First-principles data

bare TiN(100), ordered monolayer of the phosphonic acid C6H7O3P (R-PO(OH)2 → RPO3H* + ½ H2, R = phenyl)
functional: optB88-vdW on rev-vdW-DF2 geometries
remark: not checked against measurements; a small difference, which magnifies errors
reaction energy per added molecule (on going from 3.20 to 3.74 per nm², negative if favourable): -4.5 eV
reaction energy per added molecule (on going from 3.74 to 4.48 per nm², negative if favourable): -3.1 eV

one Li atom on free-standing graphene with a single C vacancy under 2% biaxial tensile strain
functional: rev-vdW-DF2 on r2SCAN+rVV10 geometries
remark: the same calculation in r2SCAN+rVV10 missed its lab check
binding energy (at its deepest site, against the free atom, positive if bound): 2.93 eV
energy relative to the free atom (at the transition state for passing through): -0.55 eV

wurtzite GaN in P63mc, Pt on Ga's site, net spin 2 μB at charge -1 and 1 μB at charge -2
functional: DD-r2SCAN
transition level above valence band (-1/-2): 3.32 eV
transition level below conduction band (-1/-2): 0.37 eV

amorphous In-Ga-Zn-O (In:Ga:Zn = 4:2:3), O atom (bonded to 2 In, 1 Ga and 1 Zn; 3.23 Å from the defect) at interstitial H (charge +1; as a hydroxyl; nearest metals Zn at 2.3 Å, In at 2.6 Å, In at 2.6 Å, Zn at 2.6 Å and In at 3.0 Å)
functional: LAK on r2SCAN geometries
remark: such values missed their lab check; a learned potential made the glass; the structure isn't a minimum in HSE06; includes a lasting rearrangement of the glass
quadrupole coupling C_Q of ¹⁷O: -3.51 MHz

an isolated pair of neutral He and Pd atoms, lowest electronic state found, head-on collision, by centre-of-mass energy
functional: scalar-relativistic LDA
remark: not checked against measurements
distance of closest approach (at 1000 eV): 0.2722 Å
distance of closest approach (at 3000 eV): 0.1534 Å

gaseous RuH4⁺, doublet, rearranged, cation of: ruthenium tetrahydride
functional: ωB97M-V//ωB97X-D3(BJ)
electronic energy of the quartet relative to the doublet: 0.16 eV

Mo(110) (clean surface), reaction MoCl5 → MoCl4* + Cl* at a full inhibitor layer of methanethiol (bound by MeSH → CH3S* + ½ H2; 7.8 per nm²), less one molecule per cell,, 1.54 nm² periodic slab model
functional: r2SCAN+rVV10
remark: not checked against measurements; the inhibitors move aside, over an unknown barrier
reaction energy (from the separated reactants to the adsorbed products): -2.03 eV

a free-standing (011) film of 8 cation layers cut from polar orthorhombic (Pca21) ZrO2, polar axis c, with 4 H2O taken up on each face and 1 × (H⁺ taken off on the positive face and H⁺ added on the negative face) per 38 Å² cell
functional: r2SCAN+rVV10
remark: not checked against measurements
polar displacement in the film's middle as a share of the bulk's (along the bulk's direction): 107 %
polar displacement of the cations relative to the anions in the film's middle (in-plane magnitude): 0.215 Å
polar displacement of the cations relative to the anions in the film's middle (toward the positive face): 0.224 Å

MeOH adsorbed on hydroxylated α-Al2O3(0001), with 15.3 bridging OH per nm², intact molecule, surface coverage 0.73 nm^-2
functional: HSE06-D3//r2SCAN+rVV10
remark: not checked against measurements
adsorption energy (negative if bound): -0.71 eV

c-BP, H interstitial
functional: r2SCAN
remark: this charge state isn't settled
distance from the H atom to its nearest neighbour, B (charge +1): 1.26 Å
distance from the H atom to its nearest neighbour, B (charge 0): 1.22 Å

gas-phase reaction CH3C(CH2)NH2 → CH2CCH2 + NH3
functional: optB88-vdW//PBE0-D3(BJ)
remark: not checked against measurements
reaction enthalpy at 298 K: 123.9 kJ/mol

the gas-phase dissociative ionization e⁻ + Rh(SiH3)(CO) → Rh(CO) + SiH3⁺ + 2 e⁻
functional: ωB97M-V//ωB97X-D3(BJ)
remark: not checked against measurements; unsure, as CCSD(T) disagrees
thermochemical threshold energy at 0 K: 10.67 eV

dissociative electron ionisation of isolated Zn(NCO) (products: Zn⁺, NCO, 2 e⁻)
functional: ωB97M-V//ωB97X-D3(BJ)
remark: not checked against measurements
thermochemical threshold energy at 0 K: 11.31 eV

isolated Ru adatom on Cu(111) with 25% Pb in the top layer
functional: transition-state theory on r2SCAN+rVV10
remark: not checked against measurements; the adatom is metastable, as it's lower once it enters or rearranges the surface; functionals disagree on its spin; the added element's arrangement is assumed
rate per path of hopping in the easiest direction (25 °C): 0.91 s⁻¹
rate per path of hopping in the easiest direction (100 °C): 290 s⁻¹
rate per path of hopping in the easiest direction (250 °C): 210000 s⁻¹
rate per path of hopping in the easiest direction (400 °C): 8.1e+06 s⁻¹

Ge(100)-(2×1) with coadsorbed OH and H (one pair per dimer, all OH along one edge of the dimer row), band of the Ge-H stretch of GeH bonded to three Ge (4 modes per cell), slab model with a cell area of 1.3 nm²
functional: r2SCAN+rVV10
remark: not checked against measurements; this method's intensities are noisy on Si and Ge, and weak ones by twofold or more
infrared intensity (per cell, field normal to the surface): 85 km/mol

one Pd atom on free-standing monolayer h-BN with a four-atom hole (one N and its three neighbours)
functional: RPBE on r2SCAN+rVV10 geometries
remark: not checked against measurements; the top is a crossing of two electronic states; assumes that the spin changes freely; leaving the opening costs more
barrier to pass through the sheet from where it lands: 0.06 eV